DFT (r2SCAN) predicts that the complex formed by a substitutional P impurity at the N site and a Ga interstitial (P_N–Gaᵢ) in GaN (charge +1, C1 symmetry, local vibrational mode: the 4th highest of 4 found about its light atoms, mostly of atoms other than the defect's P, in a phonon gap) has a squared amplitude of the normalized mass-weighted eigenvector on a Ga atom close to the defect of 0.26, a squared amplitude of the normalized mass-weighted eigenvector on a Ga atom 2.32 Å from the defect P of 0.23 and a squared amplitude of the normalized mass-weighted eigenvector on a N atom close to the defect of 0.05.

HSE06 on r2SCAN geometries gives a Zn atom (bonded to 5 O; 2.41 Å from the defect) at an O vacancy with one H 2.4 Å away (charge -1; as H on metal; the missing O was bonded to 3 In and 1 Ga; the metals nearest to the vacant site are Ga at 1.4 Å, In at 1.9 Å, In at 2.1 Å, In at 2.5 Å and Ga at 3.4 Å) in amorphous InGaZnO₄ (remark: such values missed their lab check; a learned potential made the glass; it may ionize in a larger cell; metals trap two of the electrons, and in HSE06 such forms are almost never as stable as charge +1; the sign means little, as η is near 1) a nuclear quadrupole coupling constant C_Q of ⁶⁷Zn of 5.8 MHz.

DFT (PBEsol) gives the band of the O-H stretch of weakly hydrogen-bonded OH bonded to Si (2 modes per cell) at the reacting site after the step O-SiMe3* + ZrCl4 → O-ZrCl3* + SiMe3Cl (earlier: SiMe3(NMe2) binds at O-H and loses NMe2 as HNMe2) on α-cristobalite SiO2(101) with 4.9 single silanols per nm² (1.6 nm² cell) (remark: not checked against measurements; the product may have lower forms) a surface-normal component of the infrared intensity per cell of 140 km/mol.

r2SCAN+rVV10//rev-vdW-DF2 gives the decomposition of adsorbed Mo(NH)(PF₃)₂ to adsorbed Mo(NH)(PF₃) and PF₃ over the Mo/N-terminated (001) surface of β-Mo₂N (remark: this method puts whole depositions too far uphill) a ΔE_rxn (species adsorbed separately) of -0.03 eV.